Task: estimate the DD-r²SCAN result for a nitrogen–tin defect pair (N$_{\mathrm{i}}$–Sn$_{\mathrm{Ga}}$) in GaN (in its lowest form at each charge) (remark: the pair may not be bound; not checked against measurements).
Answer: charge-state +1 relaxation volume, Fermi level pinned to the valence band edge 18.5 Å3, trace of the relaxation volume tensor for q = +1, E$_F$ at the CBM 24.5 Å3, slope of defect formation energy vs. (001) biaxial tensile strain, charge state +1, Fermi level at VBM -450 meV/%, strain derivative of the defect formation energy for uniaxial stress along [100] (tensile strain positive), charge state +1, E$_F$ at the VBM, minimum over defect orientations -211 meV/% and maximum strain derivative of the defect formation energy over orientations, uniaxial tension along [100], charge state +1, Fermi level at the VBM -77 meV/%

Q: What does r2SCAN give for a vacancy–scandium defect pair (V$_{\mathrm{O}}$–Sc$_{\mathrm{Hf}}$) in ordered Hf$_{0.5}$Zr$_{0.5}$O$_2$ (space group Pc, monoclinic) (an ordered alloy, in its lowest form at each charge) (remark: not checked against measurements)?
A: The charge-state +1 relaxation volume, Fermi level pinned to the valence band edge is 0.6 Å3, the trace of the relaxation volume tensor for q = +1, E$_F$ at the CBM is 2.7 Å3, the slope of defect formation energy vs. (001) biaxial tensile strain, charge state +1, Fermi level at VBM is 37 meV/% and the dE_f/dε (uniaxial stress ∥ [100], tensile ε > 0, q = +1, E$_F$ = E$_{VBM}$) is 9 meV/%.